(2×1)-reconstructed Si(100) carrying one H on every dimer atom, etch step (*Si)2SiCl2 + HCl(g) → (*Si)SiCl3 + *SiH (HCl breaking the Si-Si back bond; once the site has reacted with 1 HCl), 1.18 nm² cell by r²SCAN+rVV10 (remark: not checked against measurements) -> E_ads before reaction (negative = bound) -0.16 eV, minimum ΔE_rxn over the sites sampled (separated reactants → product) -0.60 eV